First-principles data

crystal	space group	system	experimental value	method	remark	result
niobium disulfide	-	isolated sheet	-	PBEsol	-	density of states within about 0.2 eV of the Fermi level 0.588 states/eV per atom; mean in-plane Young's modulus of the sheet 91.64 N/m
ReMoS4	P-6m2	under 1 GPa	-	PBEsol	-	calculated band gap 0.00 eV
W3Ge2Si4	C2/m	-	-	PBEsol	doubtful	density of states within about 0.2 eV of the Fermi level 0.128 states/eV per atom
Pb3CdO4	P4mm	-	-	PBE+D3	doubtful: it includes the strain energy of another functional's geometry	formation energy -1.03 eV/atom
WMoAgAl5	P4/mmm	-	-	PBEsol	-	density of states within about 0.2 eV of the Fermi level 0.189 states/eV per atom
Si2GeO6	C222	+2% biaxial (001) strain at constant perpendicular cell length	-	PBE	doubtful	hole mass (harmonic mean over directions) 2.923 m_e
face-centered cubic copper	-	-	a = 3.61 Å (fcc, 298 K)	PBE	-	mean distance to the nearest neighbour 2.568 Å; lattice constant a 3.632 Å; mean distance from the Cu site to its 12 nearest neighbours 2.568 Å
Al3NPAs	P3m1	-	-	revTPSS	doubtful: it includes the strain energy of another functional's geometry	formation energy -0.48 eV/atom
Al2CoTi	P4/mmm	-	-	SCAN	-	density of states within about 0.2 eV of the Fermi level 0.692 states/eV per atom; mean Fermi velocity 3.391 10⁵ m/s
PbCdMnFe	P4mm	-	-	SCAN	-	net magnetic moment 1.70 μB/atom
Si5GeN8	Pm	+1.5% biaxial strain in the (001) plane	-	GFN1-xTB (tight binding)	-	hole mass (harmonic mean over directions) 1.834 m_e; energy relative to the unstrained cell 5.108 meV/atom; mean in-plane stress, positive in tension 4.661 GPa
Ni3Sn4	C2/m	-1.5% uniaxial strain along [001], other dimensions held	-	MACE-MPA-0 (machine-learned potential)	-	energy relative to the unstrained cell 2.200 meV/atom; uniaxial stress, positive in tension -2.641 GPa
InSc3N4	P4/mmm	uniaxial [100] strain of +1%	-	PET-MAD-S 1.6 (machine-learned potential)	-	lowest optical phonon at the zone centre (negative if imaginary) 128.5 cm⁻¹
ReWO6	P4/mmm	-	-	r2SCAN	-	density of states within about 0.2 eV of the Fermi level 0.169 states/eV per atom
AlScYN3	I4mm	-	-	optB86b-vdW	-	mean electron effective mass 0.21 m_e
GdGaO3	R3c	-	-	SevenNet-l3i5 (machine-learned potential)	-	formation energy -2.62 eV/atom